DFT results

- rutile SnO2 (P42/mnm), N on O's site: DFT-HSE06 (remark: shallow levels aren't counted) lowest stable charge -1 e
- Sr6IrPt (Amm2, no. 38): r²SCAN+rVV10 nearest neighbours (Sr–Ir) 3.00 Å, nearest neighbours (Sr–Pt) 3.05 Å
- CdZn2Te3 (Cc, no. 9), (010)-oriented surface, outermost layer CdZnTe, subsurface Te: r²SCAN+rVV10 outer atoms move out from slab middle (Cd) -0.55 Å, outer atoms move out from slab middle (Zn) -0.59 Å, outer atoms move out from slab middle (Te) 0.18 Å
- 3C-SiC (F-43m), interstitial Si: r²SCAN with HSE06 band edges (remark: further charges may be stable) transition level above valence band (+4/+3) 1.31 eV, transition level below conduction band (+4/+3) 0.92 eV, transition level above valence band (+3/+2) 1.63 eV, transition level below conduction band (+3/+2) 0.60 eV, transition level above valence band (+2/0) 2.11 eV, transition level below conduction band (+2/0) 0.12 eV
- LaCoxRu1−xSi (x = 0.75) (P4/nmm, no. 129), random-alloy phase: r²SCAN+rVV10 volume 20.0 Å³/atom
- LaCoSi3 (I4mm, no. 107), (101)-oriented surface, outermost layer a half layer of La, subsurface Si: DFT-r2SCAN work function 2.77 eV
- potassium metatitanate (K2TiO3) (Cmcm, no. 63), Cr incorporated on the Ti sublattice (Cr_Ti), optimal growth conditions for forming the defect: r²SCAN with HSE06 band edges formation energy with Fermi level at valence band top (charge +2) -2.87 eV, formation energy with Fermi level at valence band top (charge +1) -2.35 eV, formation energy with Fermi level at valence band top (charge 0) 0.21 eV, formation energy with Fermi level at valence band top (charge -1) 4.21 eV
- ZnIn2Te3Se (P1, no. 1), antisite In on the Zn sublattice (In_Zn), optimal growth conditions for forming the defect: r²SCAN+rVV10 with HSE06 band edges formation energy with Fermi level in mid gap -0.01 eV
- Ba3Mn2PtO9 (R-3m), (10-11) surface, ending in Ba over O, from the bulk band edges: r²SCAN+U electron affinity 2.96 eV
- nordenskiöldine (CaSn(BO3)2), Be incorporated on the B sublattice (Be_B): r²SCAN with HSE06 band edges unpaired electrons (charge +2) 1, unpaired electrons (charge +1) 0.00, unpaired electrons (charge 0) 1, unpaired electrons (charge -1) 0.00
- CaAu2F12 (P-4m2, no. 115): r²SCAN+rVV10 formation energy -1.66 eV/atom
- Hg3ZnS4 (P-43m), Li on Zn's site, in the growth that favours it most: r²SCAN+rVV10 with HSE06 band edges formation energy with Fermi level in mid gap 0.43 eV
- BaSr3In (P21/c), Ba and Sr on each other's sites, charge: 0: DFT-r2SCAN energy to exchange two nearby atoms -0.07 eV
- strontium gallate (SrGa2O4) (P21/c, no. 14), native Sr interstitial (Sr_i): r²SCAN with HSE06 band edges (remark: further charges may be stable) unpaired electrons (charge +2) 0.00, unpaired electrons (charge +1) 1
- BaMgO2 (P4/nmm, no. 129), N incorporated on the O sublattice (N_O), 2c position, (x, y, z) = (0.25, 0.25, 0.66): DFT-HSE06 transition level above valence band (+1/0) 1.01 eV, transition level below conduction band (+1/0) 3.18 eV, transition level above valence band (0/-1) 2.45 eV, transition level below conduction band (0/-1) 1.73 eV
- Sr2MgH6 (P-3m1, no. 164), Al incorporated on the Mg sublattice (Al_Mg), equilibrated with the crystal's decomposition phases: r²SCAN with HSE06 band edges formation energy with Fermi level in mid gap -0.02 eV
- AgCd2InSe4 (I-42m), N on Se's site, in the growth that favours it most: r²SCAN+rVV10 with HSE06 band edges (remark: further charges may be stable) formation energy with Fermi level in mid gap 3.71 eV
- chalcopyrite silver gallium ditelluride, Si incorporated on the Ga sublattice (Si_Ga): r²SCAN+rVV10 with HSE06 band edges (remark: further charges may be stable) zero phonon line (hole capture at charge -1) 1.07 eV, relaxation energy (hole capture at charge -1) 0.60 eV, emission peak if radiative (hole capture at charge -1) 0.47 eV, emission width at 300 K (hole capture at charge -1) 0.42 eV
- m-zirconium oxide, Cl incorporated on the O sublattice (Cl_O), crystallographic site 4e, x/a = 0.43, y/b = 0.17, z/c = 0.66: r²SCAN with HSE06 band edges transition level above valence band (+1/0) 4.79 eV, transition level below conduction band (+1/0) 0.41 eV
- GeAs2Se4 (R-3m), (10-14) surface, ending in half a plane of Ge over Se, from the bulk band edges: DFT-HSE06 ionization energy 5.09 eV
- Ba3Te2O9 (P63/mmc, no. 194), interstitial H (H_i), optimal growth conditions for forming the defect: r²SCAN with HSE06 band edges formation energy with Fermi level at valence band top (charge +1) -1.93 eV, formation energy with Fermi level at valence band top (charge 0) 1.59 eV, formation energy with Fermi level at valence band top (charge -1) 4.57 eV
- Sr3W2O9 (C2/c, no. 15), (10-2)-oriented surface, outermost layer O, subsurface O and O, from the bulk band edges: DFT-r2SCAN electron affinity 3.69 eV
- YCoC2 (Amm2, no. 38), (100)-oriented surface, outermost layer a half layer of Y, subsurface CoC2: DFT-r2SCAN surface energy 1.98 J/m2
- Sr6CaZr(BO3)6 (R-3, no. 148): DFT-r2SCAN nearest neighbours (B–O) 1.36 Å, nearest neighbours (Zr–O) 2.08 Å, nearest neighbours (Ca–O) 2.37 Å, nearest neighbours (Sr–O) 2.48 Å
- GdTi6Sn4 (R-3m, no. 166), (10-11)-oriented surface, outermost layer a half layer of Gd, subsurface TiSn: DFT-r2SCAN moment within spheres of topmost atoms (Gd) 7.14 μB, moment within spheres of topmost atoms (Ti) 1.34 μB
- Ba7Bi3O2 (I4/mmm, no. 139), (103)-oriented surface, outermost layer Bi, subsurface Ba and, on the other side, outermost layer Ba, subsurface BaO: r²SCAN+rVV10 mean surface energy 0.59 J/m², mean tensile surface stress averaged over directions 0.4 N/m
- TbAl3Cl12 (P3112, no. 151), (10-12)-oriented surface, outermost layer Cl, subsurface 2 Cl, from the bulk band edges: r²SCAN+rVV10 (remark: 4f levels left out) ionization energy 8.41 eV
- Pt2Si (I4/mmm), dilute Sc solute: DFT-r2SCAN (remark: it replaces Si) heat of solution at saturation 1.64 eV, change of volume 9.5 Å³ per solute atom
- SrPdIn2 (Cmcm, no. 63), (001)-oriented surface, outermost layer In, subsurface SrPd: DFT-r2SCAN tensile surface stress averaged over directions 0.4 N/m
- La3Ge3Cl2 (C2/m, no. 12), (010)-oriented surface, outermost layer La3Ge3Cl2, subsurface La3Ge3Cl2: r²SCAN+rVV10 tensile surface stress averaged over directions 0.2 N/m
- YPSe4 (P-1, no. 2): r²SCAN+rVV10 layer thickness between outermost nuclei 5.52 Å, layer spacing in the crystal 7.11 Å, shortest contact between layers 3.65 Å
- Fe2InO4 (P2/c, no. 13), (001)-oriented surface, outermost layer a half layer of In, subsurface O: DFT-r2SCAN outer atoms move out from slab middle (In) 0.22 Å